Calculated properties

amorphous SiO2 with 4.1 OH per nm², C atom (in a molecule with no bond to the surface; bonded to 3 H and C) of intact adsorbed HexSH, coverage 0.69 per nm²
functional: r2SCAN on r2SCAN+rVV10 geometries
remark: one small patch, and a learned potential made the glass; the surface is metastable, as it has a lower form
net Bader charge of the carbon atom in the ground state: -0.01 e
Bader charge of C with the core hole (hole charge included): -1.12 e
increase in the adsorbate's Bader electron population with the core hole (an overestimate of the charge transfer): 0.04

an isolated pair of neutral Ru and Re atoms, lowest electronic state found, relative to the separate atoms
functional: scalar-relativistic r2SCAN
remark: not checked against measurements
two-body interaction energy at 0.35 Å separation: 10939.3 eV
two-body interaction energy at 0.4 Å separation: 7489.2 eV
two-body interaction energy at 0.45 Å separation: 5200.9 eV
two-body interaction energy at 0.5 Å separation: 3665.7 eV
two-body interaction energy at 0.6 Å separation: 1963.6 eV
two-body interaction energy at 0.7 Å separation: 1121.4 eV

the gas-phase protolysis Ru(CH3)Cp(CO)2 + HCl → RuCpCl(CO)2 + CH4
functional: r2SCAN-D4//ωB97X-D3(BJ)
remark: the same calculation in ωB97M-V missed its lab check on activation energies; one step's saddle wasn't found in DFT
enthalpy change at 298 K from the separated reactants to the singlet activated complex of step 1 of 2: 78.2 kJ/mol

clean (110) facet of W, reaction [S]* + Hf(NMe2)4 → NMe2* + [S]Hf(NMe2)3* (Hf(NMe2)4 = tetrakis(dimethylamido)hafnium) at a full inhibitor layer of benzenethiol (bound by PhSH → C6H5* + S* + ½ H2; 2.0 per nm²), lateral cell area: 1.48 nm²
functional: r2SCAN+rVV10
remark: an unconfirmed saddle
Bader charge on the reacting W atom in the transition state: 0.59 e
Bader charge on the reacting S atom in the transition state: -0.99 e
Bader charge on the reacting Hf atom in the transition state: 2.45 e
Bader charge on the reacting N atom in the transition state: -1.14 e

reduced-density amorphous InGaZnO₄ (ρ = 4.75 g cm⁻³), Zn atom (neighbours O at 1.91, 1.92 and 1.95 Å; H at 1.77 Å; nearest metal Zn at 2.90 Å; 1.69 Å from the defect) at an O vacancy holding one H (charge -1; as H on metal; the missing O was bonded to 1 In and 3 Zn; nearest metals Zn at 1.7 Å, In at 2.0 Å, Zn at 2.3 Å, Zn at 3.1 Å and Zn at 3.2 Å)
functional: r2SCAN meta-GGA
remark: not checked against measurements; a learned potential made the glass; it may ionize in a larger cell; metals trap two of the electrons, and in HSE06 such forms are almost never as stable as charge +1; without the cell's charged background, about 0.2 eV higher per unit of positive charge; with the core hole its sign may differ
ΔE_B(Zn 1s, initial state) with respect to the pristine-film Zn average: 0.51 eV
ΔE_B(Zn 1s, initial state) with respect to the same site in the defect-free cell: 0.91 eV

dimerized Si(100) (2×1) with a monolayer of Cl, one on each dimer atom, Cl atom (bonded to Al; one of 3 alike) of intact adsorbed AlCl3, surface concentration Γ = 0.85 nm⁻²
functional: r2SCAN ΔSCF on r2SCAN+rVV10 geometries
remark: not checked against measurements
Cl 2p3/2 BE shift (reference: Cl attached to Al in AlCl₃ vapor): -2.28 eV
initial-state term of ΔE_B(Cl 2p3/2) relative to Cl attached to Al in AlCl₃ gas: -0.94 eV
final-state contribution to the Cl 2p3/2 core-level shift relative to Cl bonded to Al in gas-phase AlCl₃: -1.34 eV

the aqueous equilibrium [VOCl(OH)(H2O)3]⁺ ⇌ [VO2Cl(H2O)3] + H⁺
functional: r2SCAN-D4/SMD//B3LYP-D4 with no outer waters and a literature proton hydration energy
remark: the same calculation in ωB97M-V/SMD missed its lab check; the method's mean absolute error on like measurements is 4.0 log units
ionisation constant pKa at 25 °C: -5.5

monoclinic HfO₂, interstitial Co atom (Coᵢ), charge 0, spin 1/2, about C1 symmetry, nucleus: Co with 4 O at 1.92 to 2.16 Å and 5 Hf at 2.60 to 2.75 Å, part of the defect and with the most spin
functional: PBEsol on HSE06 geometries
N↑ − N↓ in the atom's Voronoi cell: 1.058 electrons

symmetric [12̄10] tilt GB on the (303̄4) plane in hcp Ru
functional: RPBE
remark: not checked against measurements
W_sep (work of separation): 4.01 J/m^2

a-InGaZnO (In:Ga:Zn = 2:2:1), O atom (bonded to 1 In, 2 Ga and 1 Zn at 1.87 to 2.17 Å), sample 5, generated by quenching, no defect introduced
functional: HSE06 on r2SCAN geometries
remark: such values missed their lab check; a learned potential made the glass
C_Q(¹⁷O): 2.68 MHz

single In adatom on clean AlN(101̄0), prior to any reaction with the substrate
functional: r2SCAN+rVV10
remark: this method missed its lab check
atomic binding energy to the surface, referenced to the atom in vacuum (positive if bound): 2.19 eV

grain boundary diffusion of Cu along the Σ7 (321)[1̄11] symmetric tilt boundary in fcc Au
functional: RPBE
remark: the same calculation in r2SCAN missed its lab check; may depend on the cell's width
activation energy for migration of the Cu interstitial or interstitialcy along [1̄11]: 0.70 eV
activation energy for migration of the Cu interstitial or interstitialcy along [14̄5]: 0.70 eV

RuAl(110) (clean surface), In atom (bonded to 3 C, and to Al and 2 Ru of the surface) of intact adsorbed InMe3, surface concentration Γ = 1.00 nm⁻²
functional: r2SCAN on r2SCAN+rVV10 geometries
remark: at best metastable, as a reacted form is lower
net Bader charge of the indium atom in the ground state: 0.95 e
Bader charge of In with the core hole (hole charge included): 1.01 e
increase in the adsorbate's Bader electron population with the core hole (an overestimate of the charge transfer): 0.85

SiMe3(NEt2) adsorbed on bare Co(0001), 0.68 intact molecules per nm²
functional: r2SCAN+rVV10
remark: at best metastable, as a reacted form is lower in r2SCAN+rVV10
net QTAIM charge of the adsorbate: -0.01 e
ΔΦ: -1.10 eV
adsorbate spin magnetic moment from Hirshfeld partitioning (absolute value): 0.04 μ_B

alpha-Al₂O₃ [R3̄c, rhombohedral], interstitial H atom (Hᵢ), charge -1, atom: Al with 1 H at 1.65 Å and 6 O at 1.87 to 2.16 Å, 1.6 Å from the defect
functional: PBEsol ΔSCF on r2SCAN geometries
remark: such values missed their lab check, which had only other elements
Al 2p binding energy shift with respect to the pristine bulk: -0.57 eV

cluster of 6 Ag atoms on the clean Ta termination of θ-TaN(0001), energetically preferred 3D or upright adsorption geometry
functional: DFT (PBEsol)
minimum Ag-Ag interatomic distance in the cluster: 2.69 angstrom
d_min to surface Ta: 2.77 angstrom
total Bader charge of the cluster: -1.83 e
Hirshfeld net spin population N↑ − N↓ of the cluster: 0.0 μ_B
adhesion energy of the cluster to the support, without cluster relaxation energy (positive = attractive): 11.39 eV

gas-phase ion-pair dissociation e⁻ + ReCl₂ → ReCl⁺ + Cl⁻ + e⁻
functional: B2GP-PLYP-D3(BJ)//ωB97X-D3(BJ)
remark: not checked against measurements
thermochemical threshold E_th(0 K): 8.84 eV

gas-phase reaction SiCl2F2 → SiClF2 + Cl
functional: RPBE//PBE0-D3(BJ)
enthalpy of reaction at 298 K: 431.9 kJ/mol

intermetallic LuCd₂ [P6/mmm, hexagonal]
functional: r2SCAN meta-GGA
remark: not checked against measurements; the lattice has imaginary phonons at 295 K in one or more functionals
ballistic-limit conductance per cross-sectional area, current crossing the (0001) plane: 0.827 ×10¹⁵ S/m²
ballistic-limit conductance per cross-sectional area, current crossing the (101̄0) plane: 0.586 ×10¹⁵ S/m²
ballistic-limit conductance per cross-sectional area, current crossing the (112̄0) plane: 0.604 ×10¹⁵ S/m²
ballistic-limit conductance per cross-sectional area, current crossing the (101̄1) plane: 0.798 ×10¹⁵ S/m²
ballistic conductance per area, mean over all planes: 0.710 ×10¹⁵ S/m²

(111)-oriented germanium in which every top surface atom carries one H atom, etch step (*Ge)3GeH + HF(g) + H2O(g) → (*Ge)2GeHF + *GeH + H2O(g) (HF breaking the Ge-Ge back bond, with H2O as the proton's relay), periodic slab with a lateral area of 1.25 nm²
functional: HSE06-D3(BJ)//r2SCAN+rVV10
remark: its k-points omit Γ, so the gap may be too wide
theoretical E_g of the thin slab before reaction, surface states included: 1.82 eV
HOMO level of the slab before the etch step (E_vac = 0): -4.86 eV
position of the slab's lowest empty level prior to reaction, with the vacuum level set to zero: -3.04 eV
theoretical thin-slab bandgap (transition state, surface states included): 1.78 eV
theoretical E_LUMO − E_HOMO of the reacted thin slab (surface states counted, any gas product removed): 1.88 eV
highest occupied eigenvalue of the reacted slab, referenced to the vacuum level, with no gas-phase products present: -5.12 eV

freestanding SnO₂ thin film with (110) surfaces and 5 cation layers derived from the orthorhombic α-PbO₂-type structure (Pbcn), Miller indices referred to a 4.7 × 5.7 × 5.2 Å cell, clean surface
functional: r2SCAN+rVV10
remark: not checked against measurements
average bond length in cation layer 1 from the surface (averaged over both surfaces): 2.047 angstrom
average bond length in cation layer 2 from the surface (averaged over both surfaces): 2.060 angstrom
average bond length in cation layer 3 from the surface (averaged over both surfaces): 2.063 angstrom

wurtzite-structure AlN containing 8.33 at.% indium and 8.33 at.% lanthanum relative to total cations, stress-free, Al₄₀In₄La₄N₄₈ SQS supercell, one configuration
functional: HSE06 hybrid DFT
remark: the same calculation in r2SCAN+rVV10 missed its lab check
square of the thickness-mode electromechanical coupling factor k_t: 6.1 %

ruthenium interstitial in amorphous LaAlO₃, charge q = +3, E_F − E_VBM = E_g/2, mean of the per-cell minimum-energy sites
functional: PBEsol on r2SCAN geometries
remark: not checked against measurements; a learned potential made the glass
formation energy with μ_Ru = E(bulk Ru): 3.70 eV
solution energy relative to a free ruthenium atom: -4.07 eV

acetylacetone enol adsorbed on a bare Pt(111) slab, 0.94 intact molecules per nm²
functional: r2SCAN+rVV10
deformation energy of the substrate: 0.25 eV
adsorbate distortion energy: 1.75 eV
interaction energy of the deformed adsorbate and surface: -3.52 eV
nonlocal vdW term of the adsorption energy: -0.73 eV

a-InGaZnO (In:Ga:Zn = 5:1:6), Zn atom (neighbours O at 2.00, 2.00, 2.02, 2.05 and 2.44 Å; nearest metal Zn at 2.90 Å; 2.25 Å from the defect) at an O vacancy (charge +2; the missing O was bonded to 2 In and 2 Zn; nearest metals Zn at 2.3 Å, In at 2.4 Å, Zn at 2.5 Å, In at 2.6 Å and Zn at 3.0 Å)
functional: r2SCAN meta-GGA
remark: not checked against measurements; a learned potential made the glass; without the cell's charged background, about 0.2 eV higher per unit of positive charge; with the core hole its sign may differ
ΔE_B(Zn 1s, initial state) with respect to the pristine-film Zn average: 0.37 eV
ΔE_B(Zn 1s, initial state) with respect to the same site in the defect-free cell: 0.75 eV

t-Hf₀.₅Zr₀.₅O₂ (space group P42/nmc) co-doped with 3.12% La and 3.12% Al on cation sites plus 1.56% compensating V_O per O site, stress-free, Hf₁₅Zr₁₅LaAlO₆₃ SQS supercell, one configuration
functional: DFT-LDA
remark: not checked against measurements; the tetragonal cell is distorted, and is tetragonal only on average
min(a_pc, b_pc, c_pc): 5.040 angstrom
intermediate edge length of the pseudocubic cell: 5.055 angstrom
length of the longest pseudocubic cell edge: 5.072 angstrom

H adlayer on the Al-terminated Al₃Ti(110) surface, simulation cell of 1.4 nm² in the surface plane
functional: r2SCAN+rVV10//rev-vdW-DF2
remark: not checked against measurements
ΔE_f per adsorbate at 15.0 nm^-2 vs. H₂(g), mean: -0.14 eV
ΔE_f per adsorbate at 17.1 nm^-2 vs. H₂(g), mean: -0.14 eV
ΔE_f per adsorbate at 21.4 nm^-2 vs. H₂(g), mean: -0.12 eV

isolated neutral K–Tl atom pair, lowest-energy state found, zero impact parameter, as a function of c.m. collision energy
functional: scalar-relativistic ωB97M-V
remark: not checked against measurements
turning-point distance for a collision energy of 300 eV: 0.880 angstrom
turning-point distance for a collision energy of 1000 eV: 0.637 angstrom
turning-point distance for a collision energy of 3000 eV: 0.4466 angstrom

a-SiCN:H with 21 at.% H (modeled as Si₄₆N₃₂C₂₆H₂₈), one CO molecule, at one supercell's bottleneck, with a closest C–H contact of 1.96 Å and its centre 1.66 Å from the nearest atom of the empty host
functional: transition-state theory on r2SCAN+rVV10
remark: not checked against measurements; the glass is a bond-switching model; for the intact gas, which may also react with the glass; the gas reacts beyond the saddle; uncertain by an order of magnitude or more; a real film may be far more permeable
decadic logarithm of the gas permeability coefficient in mol·m⁻¹·s⁻¹·Pa⁻¹ for that cell at infinite dilution and 25 °C: -40.3
decadic logarithm of the gas permeability coefficient in mol·m⁻¹·s⁻¹·Pa⁻¹ for that cell at infinite dilution and 200 °C: -31.3
decadic logarithm of the gas permeability coefficient in mol·m⁻¹·s⁻¹·Pa⁻¹ for that cell at infinite dilution and 400 °C: -26.6

scandium silicide ScSi [Cmcm, orthorhombic], at stoichiometry
functional: PBEsol + transition-state theory with r2SCAN vibrations
remark: the same calculation in r2SCAN missed its lab check on diffusion in compounds; a lower path may exist
activation energy for net-transport (not tracer) diffusion of Sc along the b axis at 300 °C: 5.08 eV
log10 D_Sc (cm²/s) at 100 °C, ∥ b, net transport, not tracer: -68.0
log10 D_Sc (cm²/s) at 300 °C, ∥ b, net transport, not tracer: -44.1
log10 D_Sc (cm²/s) at 400 °C, ∥ b, net transport, not tracer: -37.4

bond scission of adsorbed SiH₂CH₃ that gives SiHCH₃* and H* on molybdenum (110)
functional: harmonic transition-state theory on RPBE//rev-vdW-DF2
lg(k_fwd/s⁻¹) at 200 °C: 13.0
lg(k_fwd/s⁻¹) at 300 °C: 13.1
lg(k_fwd/s⁻¹) at 400 °C: 13.1
log10 of the reverse reaction rate per site in s⁻¹ at unit coverages and 300 °C: 9.6

AlH(CH₃)₂Cl* dissociation into AlH(CH₃)Cl* and CH₃* on the Al/Rh-terminated RhAl(110) surface
functional: harmonic transition-state theory on RPBE//rev-vdW-DF2
remark: only an estimate, as no saddle converged
log10 of the reverse reaction rate per site in s⁻¹ at unit coverages and 300 °C: 10.7